Formula & Case & Theory & Remark & Result \\
\hline
hydroxylated α-cristobalite SiO2(101) (single silanols, 4.9 OH/nm²) & reaction O-H* + TiF4 → O-TiF3* + HF (first ligand exchange), simulation cell of area 1.63 nm² & rev-vdW-DF2//r²SCAN+rVV10 & not checked against measurements & adsorption energy before reaction (negative if bound) -0.78 eV; reaction energy (from the separated reactants to the separated products) 0.06 eV; reaction energy (from the separated reactants to the separated products, at the best site found) -0.03 eV; reaction energy (from the separated reactants to the adsorbed products, before desorption) -0.59 eV; desorption energy of the gaseous product 0.64 eV \\
Si0.5Ge0.5(100) 2×1 with a single F bonded to each dimer atom & etch step (*Si)GeF3 + H(g) → *Si• + GeHF3(g) (H• breaking the last Ge-Si back bond, from the Ge side; once the site has reacted with 2 F2), one Ge at the site coordinated before the step to F at 1.70, 1.74 and 1.75 Å and Si at 2.38 Å, 1.22 nm² simulation cell & HSE06-D3(BJ)//r²SCAN+rVV10 & not checked against measurements; one random arrangement of the alloy & adsorption energy before reaction (negative if bound) -0.02 eV; reaction energy (from the separated reactants to the separated products) -1.24 eV \\
Cl-covered Si(111) with one adatom bound to each topmost Si & etch step (*Si)3SiCl + HF(g) → (*Si)3SiF + HCl(g) (HF replacing Cl), in-plane cell area of 1.15 nm² & r²SCAN+rVV10 & not checked against measurements & adsorption energy before reaction (negative if bound) -0.17 eV; reaction energy (from the separated reactants to the separated products) -0.18 eV; reaction energy (from the separated reactants to the adsorbed products, before desorption) -0.38 eV; desorption energy of the gaseous product 0.20 eV \\
otherwise H-passivated Ge(001)-2×1 surface & reaction SiH4(g) → SiH3* + H* (dissociative adsorption) at the two atoms of one dimer (bare Ge and bare Ge), surface supercell of 2.56 nm² & RPBE//r²SCAN+rVV10 & not checked against measurements & adsorption energy before reaction (negative if bound) 0.20 eV; reaction energy (from the separated reactants to the product) -0.98 eV \\